{"formula": "Au1 Cu1 Zr1", "case": "(100)-oriented slab, ~8 Å thick", "xc": "GGA-PBEsol", "theoretical Eg [eV]": 0.00}
{"formula": "monoclinic Cd1 Cl8 Hg1 K2 Pd1", "sg": "Cm", "xc": "HSE06", "theoretical Eg [eV]": 3.39}
{"formula": "tetragonal Te1 Zr3(110) surface", "sg": "P4/mmm", "case": "5.2 Å slab", "xc": "GGA-PBEsol", "theoretical Eg [eV]": 0.00}
{"formula": "SnPtS2Te2", "sg": "Imm2", "case": "(110) surface, 10.8 Å film", "xc": "HSE06", "theoretical Eg [eV]": 0.62}
{"formula": "triclinic S2 Se1 Te1 Tl8", "sg": "P-1", "xc": "optB88-vdW", "theoretical Eg [eV]": 0.00}
{"formula": "ZnCdMnNbO6", "sg": "P1", "xc": "HSE06", "theoretical Eg [eV]": 2.68}
{"formula": "monoclinic Hf1 S1 Se3 Zr1", "sg": "Cm", "case": "atomically thin sheet, 2 layers thick", "xc": "HSE06@PBE", "theoretical Eg [eV]": 1.34}
{"formula": "TiW3", "sg": "Immm", "case": "(010) surface, 6.6 Å film", "xc": "MS-B86bl", "theoretical Eg [eV]": 0.00}
{"formula": "orthorhombic Cu5 Rh1", "sg": "Cmmm", "xc": "HSE06", "theoretical Eg [eV]": 0.00}
{"formula": "CoB", "sg": "Cmcm", "xc": "HSE06", "theoretical Eg [eV]": 0.00, "measured": "CoB (Pnma): band gap = 0 eV (a metal, no gap)"}
{"formula": "tetragonal Fe1 O1 Pd1 Te1", "sg": "P4/nmm", "xc": "r²SCAN", "theoretical Eg [eV]": 0.00}
{"formula": "Cd2Hg4Zn6Te3Se9", "sg": "Fmm2", "xc": "HSE06", "theoretical Eg [eV]": 1.09}
{"formula": "Hg2NbF6", "sg": "P-31m", "case": "(10-10) surface, 4.3 Å film", "xc": "HSE06", "theoretical Eg [eV]": 0.00}
{"formula": "monoclinic B1 Mg2(010) surface", "sg": "C2/m", "case": "9.4 Å slab", "xc": "HSE12s", "theoretical Eg [eV]": 0.00}
{"formula": "rhombohedral As1 P3", "sg": "R3", "xc": "HSE06", "theoretical Eg [eV]": 1.71}
{"formula": "orthorhombic Ni1 Si1 Ta1", "sg": "Pnma", "xc": "HISS", "theoretical Eg [eV]": 0.00}